Calculated properties

crystal  system  method  remark  result
(CH3)2NNH2* → CH3N(CH2)NH2* + H* on Ir(111) already carrying 2.9 × 10¹⁴ PF3/cm²  1.03 nm² cell  rev-vdW-DF2  this method missed its lab check on clean surfaces' barriers; any barrier to entering the layer is left out  saddle-point energy with respect to the gaseous reactant -1.06 eV
amorphous gallium zinc oxide with an atomic Ga:Zn ratio of 2:1  Ga atom (neighbours O at 1.83, 1.83 and 1.94 Å; H at 1.60 Å; nearest metal Zn at 2.80 Å; 1.6 Å from the defect) at an O vacancy holding one H (charge +1; as H on metal; the missing O was bonded to 2 Ga and 2 Zn; nearest metals Ga at 2.2 Å, Zn at 2.4 Å, Ga at 2.4 Å, Zn at 2.6 Å and Ga at 3.5 Å)  r2SCAN  such values missed their lab check; a learned potential made the glass  ⁷¹Ga QCC (C_Q) 25.7 MHz; EFG asymmetry parameter η 0.43
hafnon (hafnium(IV) silicate)  Si-Al pair (SiHf–AlSi), charge 0, spin 1/2, about C1 symmetry, nucleus: Al with 4 O at 1.73 to 1.87 Å, part of the defect, 1.87 Å from the atom with the most spin  r2SCAN on HSE06 geometries  a lower, rearranged state exists; the isotropic part lacks core polarization  ²⁷Al isotropic hyperfine coupling constant -12.6 MHz; ²⁷Al dipolar hyperfine coupling b (A∥ = a_iso + 2b) 0.74 MHz
ZnF2 (110)  ligand transfer F* + Hacac → acac* + HF, which hands acac to a top Zn atom (originally bonded to 5 F), 1.65 nm² cell  r2SCAN+rVV10  the product has a lower form  difference in zero-point vibrational energy between the separated products and the separated reactants -0.10 eV
gaseous GaF2Br  name: bromodifluorogallium  G0W0@ωB97X-D3(BJ)//ωB97X-D3(BJ)  not checked against measurements  binding energy of occupied level 8, counted from the highest, with levels of like energy grouped 25.2 eV; binding energy of occupied level 9, counted from the highest, with levels of like energy grouped 28.7 eV; binding energy of occupied level 10, counted from the highest, with levels of like energy grouped 28.7 eV; binding energy of occupied level 11, counted from the highest, with levels of like energy grouped 36.4 eV
amorphous In-Ga oxide (In:Ga = 1:1)  O atom (neighbours Ga at 1.83 Å (which has 3 O), Ga at 1.86 Å (4 O), In at 2.31 Å (6 O); 2.58 Å from the defect) at an O vacancy holding one H (charge -1; as H on metal; the missing O was bonded to 1 In and 2 Ga; nearest metals Ga at 1.7 Å, In at 2.0 Å, Ga at 3.0 Å, Ga at 3.5 Å and Ga at 3.5 Å)  r2SCAN  not checked against measurements; a learned potential made the glass; it may ionize in a larger cell; metals trap two of the electrons, and in HSE06 such forms are almost never as stable as charge +1; includes a lasting rearrangement of the glass; without the cell's charged background, about 0.2 eV higher per unit of positive charge; with the core hole its sign may differ  initial-state oxygen 1s core-electron binding energy minus its mean value in the film without defects 0.47 eV; O 1s binding energy shift without final-state effects, relative to the same atom in the absence of the defect 0.84 eV
WSe2, 6 layers, stacking AbA BcB AbA BcB CaC BcB  sites lettered from the bottom, anions in capitals  optB86b-vdW  not checked against measurements  unit-cell parameter frozen at the single-layer value 3.297 Å; electrostatic potential step Δφ across the slab (vacuum above minus below) -50.8 mV; out-of-plane 2D polarization (positive upward) -0.450 pC/m
bare Ge(100), with buckled dimers (p(2×2))  band of the symmetric N-C stretch of CH3 bonded to N (one mode per cell) at the reacting site after the step SiMe3(NMe2) → SiMe3* + NMe2*, 1.3 nm² cell  rev-vdW-DF2  the product may have lower forms  harmonic vibrational wavenumber ν̃ 929 cm-1
inward F diffusion at Al-terminated θ-CuAl2(001)  1.4 F atoms/nm², from its most stable site on the surface to that up to 2.15 Å deep  BEEF-vdW on rescaled rev-vdW-DF2 geometries  not checked against measurements; not fully relaxed  overall ΔE‡ (no ZPE correction) 2.27 eV
Ru(10-10) surface carrying 6.5 adsorbed bromine atoms per nm², with no termination before adsorption  reaction Br(g) → Br(surface), 0.92 nm² cell  r2SCAN+rVV10  this method missed its lab check; r2SCAN+rVV10's magnetism here may be an artefact  mean energy change of the reaction on going from zero to this coverage -3.72 eV
C on O's site with added F near the interface of amorphous Al2O3 on amorphous InGaZnO4  1.2 Å into the amorphous InGaZnO4 from interface 1  HSE06  one site in one model; one charge is only metastable; the glass itself may hold the carrier; a nearby site is lower; a lower state of another sort isn't counted; includes a wider rearrangement of the stack; an unsure charge correction; its depth differs with its charge; this method missed its lab check  ε(+5/+3) − E_VBM, a-InGaZnO4 2.95 eV
hydrogen-passivated Si(100)-2×1 surface with one H bonded to each dimer Si atom  reaction Si-H* + Cu(hfac)(vtms) → Si-Cu(vtms)* + Hhfac (ligand exchange on a hydrogen-ended surface; vtms = vinyltrimethylsilane), 1.18 nm² cell  rev-vdW-DF2//r2SCAN+rVV10  not checked against measurements  effective barrier with desorption included (largest climb from any state to a later one along the reaction path) 1.39 eV
amorphous oxide with a metal composition of In:Ga:Zn = 1:3:6  Ga atom (bonded to 4 O at 1.78 to 1.95 Å), defect-free, quenched sample 6  LAK on r2SCAN geometries  such values missed their lab check; a learned potential made the glass  ⁷¹Ga QCC (C_Q) -29.8 MHz
hydroxylated monoclinic ZrO2(-111) slab carrying 4.5 bridging OH groups per square nanometer  band of the Zr-O stretch of O bonded to Hf and Zr (mixed with the antisymmetric Zr-O stretch of O bonded to Hf and three Zr; the lower in wavenumber of 2 such; one mode per cell) at the reacting site after the step O-H* + O-HfCl3* → (O)2HfCl2* + HCl (earlier: HfCl4 binds at O-H and loses Cl as HCl), 1.3 nm² cell  r2SCAN+rVV10  the product may have lower forms; less sure, as it couples to atoms that were held  relative contribution of the named vibration to the band 59 %
protonolysis reaction MoOClI3(g) + HI(g) → MoOI4(g) + HCl(g)  -  ωB97X-D3(BJ)  -  first reactant's reacting Mo–Cl bond length 2.25 Å; Mo-Cl Mayer BO (reacting bond, reactant 1) 1.04; Hirshfeld partial charge on the Mo atom of the first reactant 0.60 e; second reactant's reacting H–I bond length 1.61 Å; Mayer bond index for the H-I bond that reacts in the second reactant 0.99
N(CH3)2 ligand loss, Mo((CH3)3CN)2(N(CH3)2)2(ads) → Mo((CH3)3CN)2(N(CH3)2)(ads) + N(CH3)2(ads), on Mo(321) with 5.4 Al atoms/nm² preadsorbed  1.67 nm² cell  optB88-vdW//rev-vdW-DF2  the same calculation in rev-vdW-DF2 missed its lab check on clean surfaces' barriers  reaction barrier measured from the adsorbed reactant 0.11 eV; saddle-point energy with respect to the gaseous reactant -2.93 eV; transition-state energy relative to that on the clean surface, both referenced to the gas phase 1.45 eV